First-principles data

Compound; Theory; Theoretical electronic band gap [eV]; observed
alpha-Rh2O3; BEEF-vdW; 0.6; optical gap 1.22 eV (corundum, 298 K, indirect, reflectance)